Calculated properties

| Compound | Space group | System | Theory | Remark | Step formation energy per period [meV] | Step formation energy per length [meV/Å] |
|---|---|---|---|---|---|---|
| W | Im-3m | step along [0-11] (that of faces tilted towards (100)) on the (211) surface, unreconstructed, one layer high, from the vicinal (311) surface with terraces 7.3 Å wide | LDA on rescaled PBEsol geometries | the same calculation in r2SCAN+rVV10 missed its lab check; depends on the convention for the terraces' area, here their perpendicular projection | 627 | 141.0 |
| cubic Pt | Fm-3m, #225 | step along [010] on the (100) surface, obtained from the unreconstructed stepped (701) surface with single-layer steps and 13.7 Å terraces | DFT (PBEsol) | the same calculation in r2SCAN+rVV10 missed its lab check | 245 | 62.5 |
| cubic Ni | Fm-3m, #225 | step along [010] on the (100) surface, obtained from the unreconstructed stepped (301) surface with single-layer steps and 5.2 Å terraces | DFT (PBEsol) | the same calculation in r2SCAN+rVV10 missed its lab check | 402 | 116.2 |